Computed values

With DFT-PBEsol, we obtain for As<sub>2</sub>Ga<sub>5</sub>P<sub>2</sub>Sb (#44) a ΔH<sub>f</sub> of -0.28 eV per atom.